Computed values

Calculations on a vacancy on the Ga sublattice of β-gallium oxide (C2/m) (tetrahedral Ga site, charge -3, no free-carrier scattering, 1e20 defects/cm³) with HSE06 (partly with r2SCAN force constants) + T-matrix and Boltzmann transport (remark: the same calculation in r2SCAN missed its lab check on dopants that give free carriers; the defect's scattering is probably a little low; the change in the bonds probably reaches beyond the atoms calculated; a lower structure may have been missed; this charge state may not be the stable one) yield a mean phonon relaxation rate due to defect scattering at 1.5 THz of 8.0 ns⁻¹, a mean phonon relaxation rate due to defect scattering at 2 THz of 28 ns⁻¹, a mean phonon relaxation rate due to defect scattering at 3 THz of 140 ns⁻¹, a mean phonon relaxation rate due to defect scattering at 4 THz of 160 ns⁻¹ and a mean phonon relaxation rate due to defect scattering at 6 THz of 130 ns⁻¹.
Calculations on Re(In) in cubic indium phosphide (F4̄3m) (neutral, 1e20 defects/cm³) with PBEsol (partly with r2SCAN force constants) + T-matrix and Boltzmann transport (remark: the same calculation in r2SCAN missed its lab check; from a small supercell, whose images affect the defect strongly) yield a mean phonon relaxation rate due to defect scattering at 0.5 THz of 0.023 ns⁻¹, a mean phonon relaxation rate due to defect scattering at 1 THz of 0.59 ns⁻¹, a mean phonon relaxation rate due to defect scattering at 1.5 THz of 19 ns⁻¹, a mean phonon relaxation rate due to defect scattering at 2 THz of 49 ns⁻¹ and a mean phonon relaxation rate due to defect scattering at 3 THz of 4.6 ns⁻¹.
With PBEsol (partly with r2SCAN force constants) + T-matrix and Boltzmann transport, we obtain for Br(C) in zinc-blende silicon carbide (charge +3, no free-carrier scattering, 1e20 defects/cm³) (remark: the same calculation in r2SCAN missed its lab check on dopants that give free carriers; the defect's scattering is probably a little low; from a small supercell, whose images affect the defect strongly) a mean phonon relaxation rate due to defect scattering at 2 THz of 0.76 ns⁻¹, a mean phonon relaxation rate due to defect scattering at 3 THz of 7.3 ns⁻¹, a mean phonon relaxation rate due to defect scattering at 4 THz of 110 ns⁻¹, a mean phonon relaxation rate due to defect scattering at 6 THz of 120 ns⁻¹, a mean phonon relaxation rate due to defect scattering at 8 THz of 130 ns⁻¹ and a mean phonon relaxation rate due to defect scattering at 12 THz of 89 ns⁻¹.
With r2SCAN + T-matrix and Boltzmann transport, we obtain for Sb(B) in cubic boron arsenide (F4̄3m) (neutral, 1e20 defects/cm³) (remark: this method missed its lab check; rough, as its electronic state depends on the k-points; rough, as an atom is too loosely held to be harmonic) a mean phonon relaxation rate due to defect scattering at 1.5 THz of 20 ns⁻¹, a mean phonon relaxation rate due to defect scattering at 2 THz of 150 ns⁻¹, a mean phonon relaxation rate due to defect scattering at 3 THz of 31 ns⁻¹, a mean phonon relaxation rate due to defect scattering at 4 THz of 76 ns⁻¹, a mean phonon relaxation rate due to defect scattering at 6 THz of 74 ns⁻¹ and a mean phonon relaxation rate due to defect scattering at 8 THz of 83 ns⁻¹.
With r2SCAN + T-matrix and Boltzmann transport, we obtain for Al(Ge) in zinc-blende GeSi (F4̄3m) (ordered model, charge -1, no free-carrier scattering, 1e20 defects/cm³) (remark: this method missed its lab check on dopants that give free carriers; the real, disordered material conducts heat much less well) a mean phonon relaxation rate due to defect scattering at 0.5 THz of 0.0065 ns⁻¹, a mean phonon relaxation rate due to defect scattering at 1 THz of 0.10 ns⁻¹, a mean phonon relaxation rate due to defect scattering at 1.5 THz of 0.52 ns⁻¹, a mean phonon relaxation rate due to defect scattering at 2 THz of 1.9 ns⁻¹, a mean phonon relaxation rate due to defect scattering at 3 THz of 19 ns⁻¹ and a mean phonon relaxation rate due to defect scattering at 4 THz of 31 ns⁻¹.
Calculations on Ru on Al's site in zinc-blende AlAs (F-43m) (charge +1, no free-carrier scattering, 1e20 defects/cm³) with HSE06 (partly with r2SCAN force constants) + T-matrix and Boltzmann transport (remark: the same calculation in r2SCAN missed its lab check on dopants that give free carriers; the defect's scattering is probably a little low) yield a mean phonon relaxation rate due to defect scattering at 0.5 THz of 0.017 ns⁻¹, a mean phonon relaxation rate due to defect scattering at 1 THz of 0.30 ns⁻¹, a mean phonon relaxation rate due to defect scattering at 1.5 THz of 2.2 ns⁻¹, a mean phonon relaxation rate due to defect scattering at 2 THz of 18 ns⁻¹, a mean phonon relaxation rate due to defect scattering at 3 THz of 46 ns⁻¹ and a mean phonon relaxation rate due to defect scattering at 4 THz of 39 ns⁻¹.
Calculations on P on O's site in wurtzite BeO (P63mc) (neutral, 1 unpaired electron, 1e20 defects/cm³) with PBEsol (partly with r2SCAN force constants) + T-matrix and Boltzmann transport (remark: the same calculation in r2SCAN missed its lab check; leaves out scattering by the defect's spin or reorientation; the change in the bonds probably reaches beyond the atoms calculated; from a small supercell, whose images affect the defect strongly; rough, as an atom is too loosely held to be harmonic) yield a mean phonon relaxation rate due to defect scattering at 3 THz of 33 ns⁻¹, a mean phonon relaxation rate due to defect scattering at 4 THz of 33 ns⁻¹, a mean phonon relaxation rate due to defect scattering at 6 THz of 120 ns⁻¹, a mean phonon relaxation rate due to defect scattering at 8 THz of 210 ns⁻¹, a mean phonon relaxation rate due to defect scattering at 12 THz of 150 ns⁻¹ and a mean phonon relaxation rate due to defect scattering at 16 THz of 150 ns⁻¹.
Calculations on Ge(In) in indium gallium zinc oxide (R3m) (ordered model, charge +1, no free-carrier scattering, 1e20 defects/cm³) with HSE06 (partly with r2SCAN force constants) + T-matrix and Boltzmann transport (remark: the same calculation in r2SCAN missed its lab check on dopants that give free carriers; the defect's scattering is probably a little low; the real, disordered material conducts heat much less well) yield a mean phonon relaxation rate due to defect scattering at 0.5 THz of 0.0065 ns⁻¹, a mean phonon relaxation rate due to defect scattering at 1 THz of 0.096 ns⁻¹, a mean phonon relaxation rate due to defect scattering at 1.5 THz of 0.48 ns⁻¹, a mean phonon relaxation rate due to defect scattering at 2 THz of 1.3 ns⁻¹, a mean phonon relaxation rate due to defect scattering at 3 THz of 42 ns⁻¹ and a mean phonon relaxation rate due to defect scattering at 4 THz of 53 ns⁻¹.
Calculations on S(O) in magnesium oxide (Fm3̄m) (neutral, 1e20 defects/cm³) with HSE06 (partly with r2SCAN force constants) + T-matrix and Boltzmann transport (remark: the same calculation in r2SCAN missed its lab check) yield a mean phonon relaxation rate due to defect scattering at 2 THz of 0.13 ns⁻¹, a mean phonon relaxation rate due to defect scattering at 3 THz of 0.86 ns⁻¹, a mean phonon relaxation rate due to defect scattering at 4 THz of 3.8 ns⁻¹, a mean phonon relaxation rate due to defect scattering at 6 THz of 64 ns⁻¹, a mean phonon relaxation rate due to defect scattering at 8 THz of 190 ns⁻¹ and a mean phonon relaxation rate due to defect scattering at 12 THz of 190 ns⁻¹.
With HSE06 (partly with r2SCAN force constants) + T-matrix and Boltzmann transport, we obtain for Zn(Ga) in cubic gallium arsenide (charge -1, no free-carrier scattering, 1e20 defects/cm³) (remark: the same calculation in r2SCAN missed its lab check on dopants that give free carriers; the defect's scattering is probably a little low; the change in the bonds probably reaches beyond the atoms calculated) a mean phonon relaxation rate due to defect scattering at 0.5 THz of 0.0037 ns⁻¹, a mean phonon relaxation rate due to defect scattering at 1 THz of 0.068 ns⁻¹, a mean phonon relaxation rate due to defect scattering at 1.5 THz of 0.59 ns⁻¹, a mean phonon relaxation rate due to defect scattering at 2 THz of 6.4 ns⁻¹, a mean phonon relaxation rate due to defect scattering at 3 THz of 12 ns⁻¹ and a mean phonon relaxation rate due to defect scattering at 4 THz of 0.75 ns⁻¹.